Simulation summary

Formula, Space group, Method, Theoretical energy of the lowest unoccupied state relative to the highest occupied state [eV], Largest on-site spin moment [Bohr magnetons]
LiTiP2O7 (lithium titanium pyrophosphate), P21, B3LYP, 3.280, 0.770